Simulation summary

With r2SCAN, we obtain for a neutral Zn vacancy in ZnInAsTe in R3m a change of the net moment by a vacancy of 0.00 μB. Calculations on Ni₂₇ZnSi₂₆ in Pm3̄m with r2SCAN yield a magnetic moment of 0.0 μB/atom. With evGW0 from r²SCAN, we obtain for TlVO3 in Pbcm a least direct gap by evGW0 of 5.19 eV. With r2SCAN, we obtain for SrGa₂Ge₂ in P3̄m1 a volume of 23 Å³/atom. Calculations on Cu₂HgSnTeS₃ in Cm with r2SCAN yield a bulk modulus of 63 GPa. Calculations on Sb₄Te₃ in R3̄m with r²SCAN+D4 yield a formation energy of -0.1 eV/atom. With r2SCAN, we obtain for the (101̄1) surface of W₂AlC in P6₃/mmc a surface energy of 2.0 J/m2. With r2SCAN, we obtain for AlAsO₄ in I4̄ an electronic permittivity by r2SCAN of 2.30.